When MnTiWO6 (space group P-31c) is calculated with r²SCAN+U shifted to the HSE06 gap, the absorption threshold for vertical transitions at α = 1 μm⁻¹ is 3.37 eV, the theoretical absorption onset relative to the band gap is 0.07 eV, the absorption threshold for vertical transitions at α = 10 μm⁻¹ is 3.48 eV, the α at 589 nm (direct transitions only) is 0.00 per μm and the ideal PCE at 0.5 μm absorber thickness (direct transitions only) is 1.9 %.